When α-Ti (space group P6_3/mmc) is calculated with r²SCAN, the total magnetic moment per atom is 0.0 μB/atom.